DFT results

The V_Ga-Al_Ga complex in alpha-gallium nitride (charge -3, C1 symmetry, local vibrational mode: the 4th highest of 5 found about its light atoms, in a phonon gap) was studied in r2SCAN meta-GGA, where its fractional contribution of the defect's aluminum atom to the kinetic energy of the mode equals 0.45, its fraction of the mode's kinetic energy on one N atom 1.90 Å from the defect Al atom equals 0.08, its fractional contribution of a nearby nitrogen atom to the kinetic energy of the mode (greater of 2 such contributions) equals 0.04, its fraction of the mode's kinetic energy on a nearby N atom (smaller contribution of 2 such atoms) equals 0.04, its fraction of the mode's kinetic energy on one N atom 1.91 Å from the defect Al atom equals 0.02 and its fraction of the mode's kinetic energy on one N atom 1.92 Å from the defect Al atom equals 0.02. The Oᵢ-Cᵢ complex in 4H-silicon carbide (4H polytype, charge -2, C1 symmetry, local vibrational mode: the 4th highest of 4 found about its light atoms, in a phonon gap) was studied in r2SCAN meta-GGA, where its fraction of the mode's kinetic energy on one C atom 1.47 Å from the defect C atom equals 0.18, its mode KE fraction on one Si (1.87 Å from defect O) equals 0.16, its mode KE fraction on one Si (1.87 Å from defect C) equals 0.11, its kinetic energy distribution (KED) fraction for one carbon atom in the vicinity of the defect equals 0.10, its fractional contribution of the defect's carbon atom to the kinetic energy of the mode equals 0.08 and its fractional contribution of the defect's oxygen atom to the kinetic energy of the mode equals 0.04. The point defect Li_In in zinc-blende indium phosphide (charge -2, Td symmetry, local vibrational mode: the 3rd highest of 3, 3-fold degenerate, in a phonon gap) was studied in r2SCAN meta-GGA, where its fractional contribution of the defect's lithium atom to the kinetic energy of the mode equals 0.14, its mode KE fraction on one P at 2.45 Å from defect Li (max. of 3 values) equals 0.12, its mode KE fraction on one P at 2.45 Å from defect Li (2nd highest of 3 values) equals 0.12, its 3rd largest fractional contribution to the mode kinetic energy among the 3 P neighbors 2.45 Å away from the Li of the defect equals 0.12, its mode KE fraction on one P (2.46 Å from defect Li) equals 0.12 and its fraction of the mode's kinetic energy on a nearby In atom (largest contribution among 3 such atoms) equals 0.03. Within r2SCAN meta-GGA, the V_As-C_As complex in zinc-blende gallium arsenide (charge 0, C1 symmetry, local vibrational mode: the highest of 3, mainly a stretch of Ga-C) is found to have a fractional contribution of the defect's carbon atom to the kinetic energy of the mode of 0.93, a mode KE fraction on one Ga (1.99 Å from defect C) of 0.06 and an angular deviation from ⟨100⟩ of the motion of the carbon atom in the defect of 26 degrees.